[LAK on r²SCAN geometries] melt-quenched amorphous InGaZnO4 (quench rate 3 K/ps), O atom (bonded to 2 In and 2 Zn at 2.02 to 2.19 Å), non-defective cell, melt-quench realization 2 (remark: such values missed their lab check; a learned potential made the glass): ¹⁷O quadrupole coupling constant (C_Q) = -2.69 MHz